Calculated properties

Mo₅Si₃ (space group I4/mcm), molybdenum interstitial (Moᵢ), with one Si atom displaced off-site by r2SCAN meta-GGA -> defect relaxation volume (192-site supercell) 22.5 Å^3, distance from the point-defect atom to the closest silicon atom 2.48 angstrom